Simulation summary

We ran r2SCAN on Zn2Ge2AsP3 (C2) and found that its max. principal κ<sub>L</sub> (300 K, BTE, r2SCAN) is 30.42 W/mK.